{"compound": "rhombohedral ScSbFe2O6", "space_group": "R3", "method": "PET-OMat-S (machine-learned potential)", "remark": "not the ground state", "softest optical mode frequency at q = 0 (negative if unstable) [1/cm]": 144.1}